Calculated properties

According to r2SCAN meta-GGA, SrRuGa (P4/nmm, No. 129) has a volume of 24 Å³ per atom. According to r2SCAN meta-GGA, ZrAgZn₁₄ (Amm2, No. 38) has a nearest neighbours (Zn–Zn) of 2.57 Å, a nearest neighbours (Ag–Zn) of 2.69 Å and a nearest neighbours (Zr–Zn) of 2.76 Å. At the r2SCAN+rVV10 level, Rb₄La₃AcSe₈ (R3̄m, No. 166) shows an energy above hull of 2 meV/atom, a cohesive energy of 4.68 eV/atom, a density of 4.91 g/cm³ and a formation energy with spin-orbit coupling of -2.086 eV/atom. According to r2SCAN meta-GGA, Y₂Cd₃Pb₃ (Pmmm, No. 47) has an electrons per atom (filled shells, Pb 6p) of 3.0 and a band centre from the Fermi level (filled shells, Pb 6p) of -2.66 eV. At the r2SCAN meta-GGA level, TiNiRuPt (Pmmm, No. 47) shows a formation energy of -0.6 eV per atom. According to r2SCAN+U+rVV10, NiMnI₄ (R3̄m, No. 166) has a shear modulus of 12.4 GPa, a Young's modulus of 31.3 GPa, a Poisson ratio of 0.26, a density of 5.40 g/cm³, a hydrostatic bulk modulus of 18.9 GPa and a universal anisotropy index of 2.5. According to r2SCAN meta-GGA, V12AuSi3 (Pmmm) has a states at the Fermi level of 1.15 per eV per atom. At the r2SCAN meta-GGA level, LuFeB₄ (Pbam, No. 55) shows a states at the Fermi level of 0.19 per eV per atom. At the r2SCAN meta-GGA level, Ti₃GaN (Pm3̄m, No. 221) shows a reflectance (450 nm) of 56 %, a reflectance (550 nm) of 51 %, a reflectance (633 nm) of 49 % and a reflectance (650 nm) of 47 %. At the r2SCAN shifted to the HSE06 gap level, rossite CaV₂O₆·4H₂O shows a refractive index at long wavelengths of 1.81, an electronic permittivity of 3.26, a refractive index at 589 nm of 1.85, a birefringence at long wavelengths of 0.133, a birefringence at 589 nm of 0.141 and a Abbe number of 26. When it is measured, the refractive index is 1.77 (rossite, at 589 nm, single listed index). At the r2SCAN meta-GGA level, BaZn₂Ti₂O₇ (Imm2, No. 44) shows an electron density of states mass of 8.1 m_e, an effective density of conduction states at 300 K of 5.7e+20 per cm³, a distance to the next conduction band of 0.66 eV, a hole mass of 3.9 m_e, a hole density of states mass of 8.7 m_e and an effective density of valence states at 300 K of 6.4e+20 per cm³. At the r2SCAN+rVV10 level, C₁₂H₈INO₂ (Fdd2, No. 43) shows a bulk over shear modulus of 3.07, a longitudinal sound speed of 3.28 km/s, a transverse sound speed of 1.56 km/s, a mean sound speed of 1.76 km/s, a Debye temperature of 236 K and a minimum lattice thermal conductivity of 0.73 W/(m K).